crystal	system	theory	remark	piezo coefficient d33 [pm/V]	piezo coefficient d31 [pm/V]	piezo coefficient d32 [pm/V]	piezo coefficient d15 [pm/V]	piezo coefficient d24 [pm/V]	d33,f of a substrate-clamped film along the c axis [pm/V]
Pca2₁ Hf0.5Zr0.5O2 with 6.25% Sr on cation sites, compensated by vacancies on 3.12% of O sites	stress-free, one quasi-random Hf15Zr15Sr2O62 cell, single domain, axis 1 the long one and 3 along the polarization as counted from fluorite	r2SCAN+rVV10	not checked against measurements	-2.6	-1.0	-4.1	-3.6	6.0	-4.26